First-principles data

We ran transition-state theory on rev-vdW-DF2//r²SCAN+rVV10 (no better than guessing on published processes) on the initial uptake of RuO4 after the inhibitor bis(dimethylamino)dimethylsilane (100 Pa; a layer with a one-molecule gap in each cell wherever it stays, which leaves SiOCH with none) on clean Cu(111) vs. SiOCH modelled as methylated a-SiO2 with 2.8 Si-CH3/nm² and 1.4 OH/nm² (precursor partial pressure 10 Pa) (remark: this method missed its lab check on sticking probabilities; first steps on ideal surfaces, not a film's selectivity; one patch of a glass that a learned potential made; the slab may have a lower form; this approach missed its lab check on selectivity; uptake on Cu(111) may be too high; uptake on SiOCH may be too low) and found that its lg of the substrate-to-substrate uptake rate ratio, Cu(111) divided by SiOCH, T = 150 °C is 13.8, its lg of the substrate-to-substrate uptake rate ratio, Cu(111) divided by SiOCH, T = 250 °C is 11.9 and its lg of the substrate-to-substrate uptake rate ratio, Cu(111) divided by SiOCH, T = 350 °C is 10.6.